Simulation summary

compound & space group & functional & crystallographic density Dx [g/cm^3] & cohesive energy Ec [eV/atom] \\
\hline
BaSrBiS4 & P21 & r2SCAN+rVV10 & 4.80 & 4.26 \\